| Formula | Symmetry | Case | Theory | Remark | Result |
|---|---|---|---|---|---|
| Hg7 Se32 Sn1 Zn24 | Cm, no. 8 | - | HSEsol | - | calculated E_gap 0.92 eV |
| S4 Si1 Sr2(11-2) surface | P21/m, no. 11 | - | r2SCAN | - | surface formation energy 0.44 J/m² |
| B1 Cd2 Cu1 Se4 | I-4, no. 82 | - | r2SCAN+rVV10 | - | calculated E_gap 0.85 eV |
| Cu8 Ho8 Ir1 Pb7 | Fmm2, no. 42 | NSP calculation | r2SCAN | - | calculated density 11.09 g/cm³; DOS at the Fermi level 0.33 per eV per atom |
| HfWSi | Pnma | (001) surface | r2SCAN | - | work function φ 4.35 eV |
| Ba6 Mn5 O16(010) surface | Cmce, no. 64 | - | the study of adsorption in HSE06+D4 (starting from r2SCAN+rVV10's structures) | - | HSE06-D4 adsorption energy of CO -0.37 eV |
| Ni5 O16 P4 | P-1, no. 2 | - | r2SCAN | - | atomic volume 10.6 Å³/atom |
| CrB-type LaGa | - | NSP calculation | r2SCAN | - | calculated density 6.18 g/cm³; atomization energy per atom 4.08 eV/atom; DOS at the Fermi level 0.67 per eV per atom |
| Bi1 Te3 Zr4 | P-6m2, no. 187 | - | r2SCAN+D4 | - | bulk modulus B 99 GPa |
| Ta6Mo5Fe | Immm | (101) surface | r2SCAN | - | work function φ 4.08 eV |
| Si1 Sn1 V6 | Pm-3, no. 200 | - | r2SCAN | - | formation energy from the elements -0.28 eV/atom |
| Ba2ZnP2 | Ibam | - | the study of doping limits (r2SCAN+rVV10, against HSE06's band edges) | - | n-type Fermi-level pinning position below the conduction band edge 0.07 eV; p-type doping limit relative to the valence band maximum -0.17 eV |
| Al1 Ba7 O48 Ta16 | P1, no. 1 | - | PBEsol | - | atomic volume 15.1 Å³/atom |
| cubic dysprosium oxide | - | fluorine substituting for oxygen | the study of a defect in HSE06 (with r2SCAN's lattice and size correction) | 4f levels left out | deepest defect level from the nearest band edge (HSE06) 0.45 eV; HSE06 donor transition level of the dopant below the conduction-band minimum 0.45 eV |
| gadolinium chromate(V) zircon | - | - | r2SCAN | - | rigidity modulus 46 GPa; modulus of elasticity 124 GPa |
| CdGaSbS | R3m | (11-20) surface | r2SCAN | - | surface formation energy 0.44 J/m² |
| Cu1 K1 O1(110) surface | I4/mmm, no. 139 | - | the study of adsorption in HSE06 (starting from r2SCAN's structures) | - | energy of adsorption of CO from the Heyd–Scuseria–Ernzerhof (HSE06) functional -1.11 eV |
| Mn3 Te4 Zn1 | P-43m, no. 215 | - | HSE06 | - | calculated min. direct gap 2.45 eV |
| Cu1 Nb1 Pt2(001) surface | Pmmn, no. 59 | - | the study of adsorption in HSE06 (starting from r2SCAN's structures) | - | energy of adsorption of CO from the Heyd–Scuseria–Ernzerhof (HSE06) functional -1.399 eV |
| S32 Ti15 Y1 | R-3m, no. 166 | - | r2SCANh | - | calculated E_gap 0.00 eV |
| RbV3O8 | P21/m | - | HSE06 | - | calculated min. direct gap 3.61 eV |
| Er2 Fe1 Os3 | P63/mmc, no. 194 | - | r2SCAN | 4f moments left out | largest atom-resolved magnetic moment 2.81 μ_B; magnetic polarization J 0.25 T; spin polarization ratio at the Fermi energy (absolute value) 39 %; energy by which FM order is favored over the best competing order 4 meV per magnetic atom |
| C2 F2 O3 | P212121, no. 19 | - | r2SCAN+rVV10 | - | formation energy from the elements -1.45 eV/atom |
| Au2 Gd1 | I4/mmm, no. 139 | - | r2SCAN | - | average energy of a set of vacancies 1.22 eV |
| Bi16MnSn15O56 | P-1 | - | HSE06 | - | calculated E_gap 2.98 eV |
| Ga2Ge2O7 | C2/c | - | DD-RSH-CAM with spin-orbit coupling | - | calculated E_gap 6.77 eV |
| Sc6N5 | C2/m | (10-1) surface | LDA | - | surface formation energy 1.53 J/m² |
| Li2 Se4 Sn1 Sr1 | I-42m, no. 121 | - | DD-r2SCANH with spin-orbit coupling | - | calculated E_gap 3.15 eV |
| Nb4O5 | Cmmm | - | r2SCAN+rVV10 | - | formation energy from the elements -2.44 eV/atom |
| Al2 Ge2 Sc1 | P-3m1, no. 164 | - | PBEsol | - | formation energy from the elements -0.36 eV/atom |
| FeAs3O9 | Cc | (110) surface | r2SCAN+U | may be polar | surface formation energy 0.72 J/m² |
| shortite Na2Ca2(CO3)3 | - | - | r2SCAN+rVV10 | - | formation energy from the elements -2.28 eV/atom |